Simulation summary

Task: estimate the r2SCAN result for V2H [P42/nnm].
Answer: net magnetic moment μ 0.00 μ_B/atom